Computed values

Q: What does DD-r²SCAN + one-dimensional multiphonon theory with HSE06 coupling give for C on N's site in h-BN [P63/mmc] (net spin 1 μB at charge 0 and 0 μB at charge -1) (remark: other routes probably dominate; such values missed their lab check badly, and real capture can be far faster)?
A: The σ_p (direct multiphonon, 300 K, q = -1) is 5.5e-23 cm².

Task: estimate the HSE06 result for Fe at the Zr position in monoclinic zirconia [P21/c, #14] (spin state with total moment 5 μB for defect charge -1 and 4 μB for defect charge -2) (remark: the carrier changes its orbital on the way; from an extrapolated curve; such barriers missed their lab check, and real ones can be far lower).
Answer: classical barrier to electron trapping by the defect in charge state -1, from configuration-coordinate curves 0.23 eV

Task: estimate the rev-vdW-DF2 result for the reaction Cu(acac)2* → Cu(acac)* + acac* on Al/Cu-terminated η2-CuAl(001) (axes b < c < a) (acac: acetylacetonate) (remark: this method missed its lab check; it probably has a faster way to split).
Answer: activation energy from the adsorbed reactant 0.30 eV and transition-state level on the energy profile, with the gas-phase reactant as zero -4.11 eV

Q: What does r²SCAN ΔSCF on r²SCAN+rVV10 geometries give for a Si atom (in SiH3; bonded to 3 H, and to O of the surface) of the adsorbed product of the step O-H* + SiH3(NiPr2) → O-SiH3* + HNiPr2 on GaN(0001) with three OH and one H2O per four outermost Ga atoms, one on each (θ = 0.95 nm⁻²) (remark: its lab check passed, but had no case like this; the slab has an unscreened polarization field; the surface is metastable, as it has a lower form; the slab's own field lowers the top's lines by roughly 0.2 eV against the substrate's; the product may have lower forms)?
A: The E_B(Si 2p3/2) (adsorbate-free surface E_vac = 0, calibrated to one experimental line) is 105.82 eV.

Q: What does BEEF-vdW on rescaled rev-vdW-DF2 geometries give for the Si-terminated (021) surface of C49-TiSi2 containing one Ru-on-Ti point defect at a depth of 4.5 Å (a<c<b cell choice) (remark: the same calculation in rev-vdW-DF2 missed its lab check on pure metals; the real surface would probably be partly covered by its own adatoms)?
A: The substitution energy E_sub (Ru on the Ti site, elemental solid reference states) is 1.65 eV.

Task: estimate the PBEsol ΔSCF on r²SCAN geometries result for a defect pair of O at the As position and a Ga-on-As antisite in gallium arsenide (charge -1, atom: O with 3 Ga at 2.01 to 2.03 Å, part of the defect) (remark: such values missed their lab check; one k-point can split like atoms by about 0.3 eV; less sure, as charge may have moved towards the hole).
Answer: O 1s XPS chemical shift vs. O on the As site (q = +1) -0.40 eV

Q: What does RPBE on r²SCAN geometries give for Mo dissolved in niobium trialuminide [I4/mmm, #139] (element-rich limits at μ_i = μ_i(pure element) or where a vacancy formation energy reaches zero, other compounds neglected) (remark: the same calculation in r2SCAN missed its lab check; this route is in doubt)?
A: The activation energy for Al-vacancy-mediated diffusion at equilibrium under Nb-rich conditions, referenced to the most stable site is 3.08 eV and the activation energy for Al-vacancy-mediated diffusion at equilibrium under Al-rich conditions, referenced to the most stable site is 5.87 eV.

Q: What does PW6B95-D3(BJ)//ωB97X-D3(BJ) (ωB97X-V for some structures) give for the metathesis reaction WHBr4 + BH3 → WH2Br3 + BH2Br in the gas phase (remark: not checked against measurements; a far lower saddle may exist; strong spin-orbit coupling is left out)?
A: The H(TS) − H(separated reactants) at 298 K, doublet path, step 2 of 2 is -40.1 kJ mol⁻¹.

Task: estimate the r²SCAN+rVV10 result for a lone W adatom on the Ta-alloyed Cu(111) surface, with Ta in 25% of top-layer sites (remark: a lower site may have been missed; the added element's arrangement is assumed).
Answer: adatom–Ta bond length (shortest) at the lowest-barrier diffusion transition state 2.32 Å, Δz from the clean surface's topmost atom, at the saddle point of the hop with the lowest activation energy 1.62 Å, net Bader charge at the saddle point of the lowest-energy hopping path 0.10 e and absolute value of the Hirshfeld-projected spin moment on the adatom, easiest-hop TS 0.00 μ_B

Q: What does LAK on r²SCAN geometries give for an O atom (bonded to 3 In; 3.25 Å from the defect) at interstitial H (charge +1; as a hydroxyl; nearest metals Zn at 2.4 Å, Zn at 2.4 Å, Zn at 2.5 Å, In at 2.7 Å and Zn at 2.8 Å) in amorphous indium gallium zinc oxide with an atomic ratio of In:Ga:Zn = 1:1:2 (remark: such values missed their lab check; a learned potential made the glass; includes a lasting rearrangement of the glass)?
A: The ¹⁷O quadrupole coupling constant (C_Q) is 5.74 MHz.

Q: What does HSE06 give for Na on Al's site in wurtzite AlN [P63mc] (charge +2, spin 1, about C3v symmetry, nucleus: Al with 4 N at 1.89 Å, 6.08 Å from the atom with the most spin) (remark: the ground state is unsure; may be spin-contaminated; the isotropic part lacks core polarization)?
A: The smallest-magnitude principal component of A(²⁷Al) is -4.77 MHz, the aluminum-27 A-tensor principal value ranked second by magnitude is -4.77 MHz and the largest-magnitude principal component of A(²⁷Al) is -5.15 MHz.

Task: estimate the DD-PBE0 on HSE06 geometries result for Ni at the Y position in cubic yttrium oxide (charge state -1, S = 1, Y site with 6 O neighbors at 2.28 Å on average, approximate S6 symmetry).
Answer: net spin magnetization summed over all Ni sites 1.78 electrons, net spin magnetization summed over all O sites 0.21 electrons and net spin magnetization summed over all Y sites 0.01 electrons

Task: estimate the HSE06 on r²SCAN geometries result for an In atom (bonded to 5 O; 3.64 Å from the defect) at interstitial H (charge -1; as a hydroxyl; nearest metals Zn at 2.4 Å, In at 2.6 Å, In at 2.6 Å, In at 2.7 Å and In at 2.9 Å) in amorphous In-Zn oxide (In:Zn = 5:1) (remark: such values missed their lab check, which had only other elements; a learned potential made the glass; metals trap two of the electrons, and in HSE06 such forms are almost never as stable as charge +1; includes a lasting rearrangement of the glass).
Answer: ¹¹⁵In quadrupolar coupling constant C_Q 131 MHz

Task: estimate the r²SCAN+rVV10 result for a gain peak (mostly the C-O stretch of CO bonded to Ru) in the infrared difference spectrum (after less before, reacting groups only, field normal to the surface, 20 cm-1 line width) of the step W(CO)6 → W(CO)5* + CO* on clean Ru(0001) surface (cell area 1.0 nm²) (remark: such values missed their lab check in r2SCAN+rVV10; the product may have lower forms).
Answer: harmonic frequency ω 2013 cm-1

Q: What does r2SCAN give for zirconium disilicide [Cmcm, #63] (C49, cell axes c < a < b, [010] tensile loading with transverse stresses relaxed to zero)?
A: The elastic strain energy per atom under a tensile strain of 1% is 0.8 meV per atom, the elastic strain energy per atom under a tensile strain of 2.5% is 4.9 meV per atom, the elastic strain energy per atom under a tensile strain of 5% is 19.3 meV per atom, the elastic strain energy per atom under a tensile strain of 7.5% is 41.7 meV per atom, the elastic strain energy per atom under a tensile strain of 10% is 71.2 meV per atom and the elastic strain energy per atom under a tensile strain of 12.5% is 106.9 meV per atom.

Q: What does optB88-vdW//rev-vdW-DF2 give for the elementary step CH3OH* ⟶ CH2OH* + H* on a Rh(211) surface precovered with hexafluoroacetylacetonate at 1.7 nm⁻² (1.78 nm² cell, hfac: hexafluoroacetylacetonate) (remark: the same calculation in rev-vdW-DF2 missed its lab check on clean surfaces' barriers; the layer has a lower arrangement that the search missed; the layer rearranges into a higher form than its reference, and a lower one may exist; the search may have missed a lower arrangement of the layer; any barrier to entering the layer is left out)?
A: The transition-state level on the energy profile, with the gas-phase reactant as zero is -0.58 eV.